K2UGeO6 in P42/m, electrons by r2SCAN + SOC (remark: The electrons are so heavy that they may hop rather than move in bands, which the calculation assumes) => thermoelectric power (TEP) at 900 K with doping of 1e+18 per cubic centimetre -843 μV/K, thermoelectric power (TEP) at 900 K with doping of 1e+19 per cubic centimetre -644 μV/K, thermoelectric power (TEP) at 900 K with doping of 1e+20 per cubic centimetre -446 μV/K, thermoelectric power (TEP) at 900 K with doping of 1e+21 per cubic centimetre -247 μV/K
O6Re2Sb in C2/c, monoclinic, hole transport by r2SCAN + SOC (remark: The undoped crystal's own electrons and holes change the coefficient by 10 μV/K or more up to 10²¹ per cm³ at 300 K, up to 10²¹ at 600 K and up to 10²¹ at 900 K, and the second set's often at heavier doping and lower temperature too. Those values, of which some even have their sign reversed, hang on the overlap, and on giving electrons and holes the same relaxation time. r2SCAN can close a real gap. HSE06 gives these bands no gap) => thermoelectric power (TEP) at 900 K with doping of 1e+18 per cubic centimetre -14 μV/K, thermoelectric power (TEP) at 900 K with doping of 1e+19 per cubic centimetre -14 μV/K, thermoelectric power (TEP) at 900 K with doping of 1e+20 per cubic centimetre -15 μV/K, thermoelectric power (TEP) at 900 K with doping of 1e+21 per cubic centimetre -24 μV/K
CaGa2As2 in R-3m, electrons by r2SCAN + SOC (remark: The undoped crystal's own electrons and holes change the coefficient by 10 μV/K or more up to 10¹⁸ per cm³ at 300 K, up to 10¹⁹ at 600 K and up to 10¹⁹ at 900 K, and the second set's often at heavier doping and lower temperature too. Those values hang on the gap, and on giving electrons and holes the same relaxation time. r2SCAN usually makes a gap too narrow. HSE06 gives these bands a gap of 0.38 eV) => thermoelectric power (TEP) at 900 K with doping of 1e+18 per cubic centimetre -19 μV/K, thermoelectric power (TEP) at 900 K with doping of 1e+19 per cubic centimetre -138 μV/K, thermoelectric power (TEP) at 900 K with doping of 1e+20 per cubic centimetre -225 μV/K, thermoelectric power (TEP) at 900 K with doping of 1e+21 per cubic centimetre -110 μV/K
Ge2MgSe3 in Immm, orthorhombic, electrons in the conduction band by r2SCAN + SOC (remark: The undoped crystal's own electrons and holes change the coefficient by 10 μV/K or more up to 10¹⁹ per cm³ at 900 K, and the second set's often at heavier doping and lower temperature too. Those values hang on the gap, and on giving electrons and holes the same relaxation time. r2SCAN usually makes a gap too narrow. HSE06 gives these bands a gap of 0.88 eV) => thermoelectric power (TEP) at 900 K with doping of 1e+18 per cubic centimetre -281 μV/K, thermoelectric power (TEP) at 900 K with doping of 1e+19 per cubic centimetre -476 μV/K, thermoelectric power (TEP) at 900 K with doping of 1e+20 per cubic centimetre -298 μV/K, thermoelectric power (TEP) at 900 K with doping of 1e+21 per cubic centimetre -135 μV/K
B2 HfOs, hole transport by r2SCAN + SOC (remark: The undoped crystal's own electrons and holes change the coefficient by 10 μV/K or more up to 10²¹ per cm³ at 300 K, up to 10²¹ at 600 K and up to 10²¹ at 900 K, and the second set's often at heavier doping and lower temperature too. Those values hang on the overlap, and on giving electrons and holes the same relaxation time. HSE06 gives these bands no gap) => thermoelectric power (TEP) at 900 K with doping of 1e+18 per cubic centimetre 14 μV/K, thermoelectric power (TEP) at 900 K with doping of 1e+19 per cubic centimetre 14 μV/K, thermoelectric power (TEP) at 900 K with doping of 1e+20 per cubic centimetre 14 μV/K, thermoelectric power (TEP) at 900 K with doping of 1e+21 per cubic centimetre 16 μV/K
Cs2UO2Br4 in P21/c, electrons by r2SCAN + SOC (remark: The undoped crystal's own electrons and holes change the coefficient by 10 μV/K or more up to 10¹⁸ per cm³ at 900 K, and the second set's often at heavier doping and lower temperature too. Those values hang on the gap, and on giving electrons and holes the same relaxation time. r2SCAN usually makes a gap too narrow. HSE06 gives these bands a gap of 3.11 eV; The electrons are so heavy that they may hop rather than move in bands, which the calculation assumes) => thermoelectric power (TEP) at 900 K with doping of 1e+18 per cubic centimetre -793 μV/K, thermoelectric power (TEP) at 900 K with doping of 1e+19 per cubic centimetre -605 μV/K, thermoelectric power (TEP) at 900 K with doping of 1e+20 per cubic centimetre -406 μV/K, thermoelectric power (TEP) at 900 K with doping of 1e+21 per cubic centimetre -204 μV/K
Hf2Ni2GaBi in I-42d, electrons by HSE06 + SOC => thermoelectric power (TEP) at 900 K with doping of 1e+18 per cubic centimetre -113 μV/K, thermoelectric power (TEP) at 900 K with doping of 1e+19 per cubic centimetre -216 μV/K, thermoelectric power (TEP) at 900 K with doping of 1e+20 per cubic centimetre -256 μV/K, thermoelectric power (TEP) at 900 K with doping of 1e+21 per cubic centimetre -104 μV/K
CaSnF6 in Fm-3m, electrons by HSE06 + SOC => thermoelectric power (TEP) at 900 K with doping of 1e+18 per cubic centimetre -592 μV/K, thermoelectric power (TEP) at 900 K with doping of 1e+19 per cubic centimetre -395 μV/K, thermoelectric power (TEP) at 900 K with doping of 1e+20 per cubic centimetre -205 μV/K, thermoelectric power (TEP) at 900 K with doping of 1e+21 per cubic centimetre -64 μV/K